Computed values

CuAlSSe in Cc / DFT (r2SCAN) / average electronic part of the relative permittivity 6.471 / static refractive index n(0) averaged over directions 2.544
1T-Li2NiO2 / hybrid DFT (HSE06) / calculated VBM–CBM gap 4.98 eV
Pb2MgSSe2 in Imm2, -0.75% uniaxial strain along [100] / DFT-LDA / calculated VBM–CBM gap 0.22 eV
chalcopyrite AgTlSe2 in No. 122, -2.25% isotropic strain within the (100) plane / PET-OMAD-S (machine-learned potential) (remark: without LO-TO splitting) / top zone-centre optical mode 182 cm^-1